DFT results

gas-phase dissociation GaMe2(SiH3) → GaMe(SiH3) + CH3 by ωB97M-V//ωB97X-D3(BJ) (remark: not checked against measurements) => bond dissociation energy (BDE) at 0 K 3.14 eV
dissociation of Hf(O)H₂ into Hf(O)H and H in the gas phase by B2GP-PLYP-D3(BJ)//ωB97X-D3(BJ) (remark: not checked against measurements) => bond dissociation energy (BDE) at 0 K 2.91 eV
gas-phase dissociation YCl2(NHMe) → YCl2 + NHMe by B2GP-PLYP-D3(BJ)//ωB97X-D3(BJ) (remark: not checked against measurements) => bond dissociation energy (BDE) at 0 K 3.97 eV
the gas-phase dissociation ClNO → NO + Cl by PBE0-D3(BJ)//ωB97X-D3(BJ) (remark: not checked against measurements) => bond dissociation energy (BDE) at 0 K 1.67 eV
gas-phase dissociation GeMe2(OMe) → GeMe(OMe) + CH3 by r²SCAN-D4//ωB97X-D3(BJ) (remark: not checked against measurements) => bond dissociation energy (BDE) at 0 K 1.51 eV
gas-phase dissociation Ge(O)Me → GeO + CH3 by CCSD(T)//ωB97X-D3(BJ) (remark: not checked against measurements) => bond dissociation energy (BDE) at 0 K 0.45 eV
dissociation of GeCl₂(OH)₂ into GeCl(OH)₂ and Cl in the gas phase by PBE0-D3(BJ)//ωB97X-D3(BJ) (remark: not checked against measurements) => bond dissociation energy (BDE) at 0 K 3.92 eV
the gas-phase dissociation RuBr2(CO)2 → RuBr(CO)2 + Br by PBE0-D3(BJ)//ωB97X-D3(BJ) (remark: not checked against measurements) => bond dissociation energy (BDE) at 0 K 2.47 eV